First-principles data

formula, space group, case, method, result
AlRhRuMo₅, Pmm2, -, PET-OMat-S (machine-learned potential), bulk modulus B 241 GPa
AlGaNSb, Cc, -, r2SCAN, electron effective mass m* 0.10 m₀
CuAuRb₂Se₂, C2/m, "ε_[100] = -1%, uniaxial", DD-r²SCANH, theoretical smallest direct gap 3.178 eV
ordered Ba₀.₂Ca₀.₈O, C2/m, -, r²SCAN+D3(BJ), average electronic part of the relative permittivity 3.650; isotropically averaged refractive index n(λ → ∞) 1.911